DFT results

Ge₂Sb₂Se₅ (space group P3m1, no. 156) was studied in revTPSS, where its density of states within about 0.4 eV of the Fermi level equals 0.332 states/eV per atom.
Within DFT (r2SCAN), Ga₂Al₄N₃As₃ (space group Cm, no. 8) (-2% uniaxial strain parallel to [010]) is found to have a density of states within about 0.4 eV of the Fermi level of 0.079 states/eV per atom, an energy relative to the unstrained cell of 2.948 meV/atom and a uniaxial stress, positive in tension of -3.112 GPa.
Mg₄Sn₂STe₅ (space group P3m1, no. 156) was studied in DFT (PBEsol), where its density of states within about 0.4 eV of the Fermi level equals 0.061 states/eV per atom, its shear modulus (Hill average) equals 27.50 GPa, its Young's modulus (Hill average) equals 69.89 GPa, its elastic constant C11 equals 84.93 GPa, its elastic constant C12 equals 32.31 GPa and its elastic constant C13 equals 35.65 GPa.
CrPt₂Al (space group P4/mmm, no. 123) was studied in r²SCAN+SOC, where its density of states within about 0.4 eV of the Fermi level equals 0.329 states/eV per atom, its largest spin moment on one atom equals 3.581 μB and its largest orbital moment on one atom, in size equals 0.046 μB.
Pt₂Ag (space group I4/mmm, no. 139) was studied in DFT (PBEsol) (remark: doubtful: it relaxed to a cell whose proportions differ from the given one's by over 8%), where its density of states within about 0.4 eV of the Fermi level equals 1.049 states/eV per atom.
Within DFT (LDA), TiWNi₂Si₂ (space group P2₁/m, no. 11) (2.5 GPa) is found to have a density of states within about 0.4 eV of the Fermi level of 0.623 states/eV per atom.
Within rVV10, WMo₂VSe₈ (space group P3m1, no. 156) is found to have a density of states within about 0.4 eV of the Fermi level of 0.172 states/eV per atom, a spin polarisation near the Fermi level of -24.11 %, a shear modulus (Hill average) of 29.17 GPa, a Young's modulus (Hill average) of 72.88 GPa, an elastic constant C11 of 156.9 GPa and an elastic constant C12 of 41.13 GPa.
Al3B4N6As (space group R3m) was studied in DFT (r2SCAN), where its density of states within about 0.4 eV of the Fermi level equals 0.051 states/eV per atom.
Within DFT (PBEsol), Co₃PdPt₂ (space group Amm2, no. 38) (magnetic moments reversed on every other (010) plane) is found to have a density of states within about 0.4 eV of the Fermi level of 1.383 states/eV per atom and a largest spin moment on one atom of 1.938 μB.
Pb7In3O2 (space group Cmmm) was studied in DFT (PBEsol), where its density of states within about 0.4 eV of the Fermi level equals 0.412 states/eV per atom.
Within DFT (r2SCAN), ZrRuSi (space group Ima2, no. 46) is found to have a density of states within about 0.4 eV of the Fermi level of 0.380 states/eV per atom and an energy relative to the P-62m structure of -5.30 meV/atom.
Ti₇Mo₆ (space group R3̄m, no. 166) was studied in OFR2, where its density of states within about 0.4 eV of the Fermi level equals 1.096 states/eV per atom.
Zr2W3TiC6 (space group P4mm) (+2% biaxial strain in the (100) plane) was studied in DFT (PBEsol), where its density of states within about 0.4 eV of the Fermi level equals 0.376 states/eV per atom, its energy relative to the unstrained cell equals 14.39 meV/atom and its mean in-plane stress, positive in tension equals 10.88 GPa.
Zr3SnSe2Te6 (space group P2/m) was studied in DFT (LDA), where its density of states within about 0.4 eV of the Fermi level equals 0.422 states/eV per atom.
FePd₅Sb (space group P4/mmm, no. 123) (-2.25% uniaxial deformation along [110], cell otherwise fixed) was studied in HSEsol, where its density of states within about 0.4 eV of the Fermi level equals 0.196 states/eV per atom and its largest spin moment on one atom equals 3.916 μB.
Ta₅Au₇ (space group C2/m, no. 12) was studied in DFT (LDA), where its density of states within about 0.4 eV of the Fermi level equals 0.716 states/eV per atom.
Al2BN2As (space group P3m1) was studied in rSCAN, where its density of states within about 0.4 eV of the Fermi level equals 0.095 states/eV per atom.
Ag₃AsO₄ (silver(I) arsenate) (space group P4̄3n, no. 218) was studied in WC, where its density of states within about 0.4 eV of the Fermi level equals 0.306 states/eV per atom.
Cu2Fe2TeO6 (space group C2/m) was studied in DFT (PBEsol), where its density of states within about 0.4 eV of the Fermi level equals 0.447 states/eV per atom, its spin polarisation near the Fermi level equals -3.99 % and its largest spin moment on one atom equals 3.468 μB.
Within DFT (r2SCAN), TiW (space group Cmmm, no. 65) is found to have a density of states within about 0.4 eV of the Fermi level of 1.210 states/eV per atom and an energy relative to the Fd-3m order of 27.25 meV/atom.
Within hybrid DFT (HSE06), ordered Sn₀.₂₅Si₀.₇₅Pb₂ (space group P3m1, no. 156) is found to have a density of states within about 0.4 eV of the Fermi level of 0.413 states/eV per atom.
Mo2InGaO8 (space group Imm2) (at 2.5 GPa) was studied in DFT (r2SCAN), where its density of states within about 0.4 eV of the Fermi level equals 0.236 states/eV per atom, its spin polarisation near the Fermi level equals 79.55 % and its largest spin moment on one atom equals 1.228 μB.
Within hybrid DFT (HSE06), Co₃Pt₄Cu₅ (space group P3m1, no. 156) (-1.5% uniaxial strain parallel to [112̄0]) is found to have a density of states within about 0.4 eV of the Fermi level of 0.341 states/eV per atom, a spin polarisation near the Fermi level of -8.99 % and a largest spin moment on one atom of 2.316 μB.
Within MS-PBEl, TaNbCN (space group P-1) is found to have a density of states within about 0.4 eV of the Fermi level of 0.294 states/eV per atom.
In2B4PSb5 (space group P3m1) was studied in rev-vdW-DF2, where its density of states within about 0.4 eV of the Fermi level equals 0.345 states/eV per atom.
NbMo₃SSe₇ (space group P3m1, no. 156) was studied in hybrid DFT (HSE06), where its density of states within about 0.4 eV of the Fermi level equals 0.177 states/eV per atom.
Within DFT (PBEsol), VMnCo₄Ga₂ (space group R3̄m, no. 166) (R3̄m site ordering, fraction of unlike pairs = 50%) is found to have a density of states within about 0.4 eV of the Fermi level of 0.693 states/eV per atom, a spin polarisation near the Fermi level of 33.43 %, a largest spin moment on one atom of 2.837 μB and an energy relative to the R-3m order with 100% unlike pairs of 50.44 meV/atom.
Rh₂CuNiAl₂ (space group Fmm2, no. 42) was studied in DFT (LDA), where its density of states within about 0.4 eV of the Fermi level equals 0.669 states/eV per atom.
Zr₃Bi₂Sb (space group Cmcm, no. 63) was studied in DFT (r2SCAN), where its density of states within about 0.4 eV of the Fermi level equals 0.563 states/eV per atom.
Zr₂WTi₂C₅ (space group R3̄m, no. 166) (R3̄m site ordering, fraction of unlike pairs = 25%) was studied in DFT (PBEsol), where its density of states within about 0.4 eV of the Fermi level equals 0.258 states/eV per atom, its shear modulus (Hill average) equals 193.9 GPa, its Young's modulus (Hill average) equals 470.8 GPa, its elastic constant C11 equals 525.4 GPa, its elastic constant C12 equals 134.1 GPa and its elastic constant C13 equals 161.0 GPa.
VMoPd₁₀ (space group C2/m, no. 12) was studied in DFT (PBEsol), where its density of states within about 0.4 eV of the Fermi level equals 1.006 states/eV per atom, its spin polarisation near the Fermi level equals 12.18 % and its largest spin moment on one atom equals 0.697 μB.
Cu₄SiGeTe₆ (space group Cm, no. 8) (-2.4% equibiaxial strain in (100)) was studied in AM05, where its density of states within about 0.4 eV of the Fermi level equals 0.238 states/eV per atom.